As measured, ZrTiO4 (orthorhombic, Pbcn) has a density of 5.15 g/cm³ (theoretical density from unit cell). GGA-PBEsol gives ZrTiO4 (No. 115) a lattice parameter along the a axis of 3.480 Å, a c-axis length of 5.152 Å, a ρ of 5.405 g/cm³, a mean nearest-neighbour (NN) spacing of 1.983 Å, a minimum distance from Zr to its nearest neighbors of 2.012 Å and a maximum first-shell bond length around zirconium of 2.012 Å.
WC gives HfZnO3 (No. 155) a me* of 0.36 m_0.
GGA-PBEsol gives CoSn (No. 221) a bulk modulus B0 of 138 GPa.
PW91 gives Sn2CdZnO4 (No. 123) an electronic density of states near the Fermi level (within about 0.2 eV) of 0.170 states/eV per atom.
GGA-PBEsol gives Ni2MnHg (No. 225) (in the unit cell of Ni2MnIn) a mean nearest-neighbour (NN) spacing of 2.580 Å and an average of the 8 shortest interatomic distances from the Hg site of 2.580 Å.
GGA-PBEsol predicts that Ti2TaNbSi8 (Cm) has a formation energy of -0.55 eV/atom.
DFT-LDA gives InCuAl2O4 (No. 187) a wavenumber of the lowest-lying optical phonon at the Brillouin zone centre (negative if imaginary) of 59.88 cm-1.
r2SCAN meta-GGA gives AgNiF4 (No. 65) a max. atomic spin moment ms of 1.341 μB.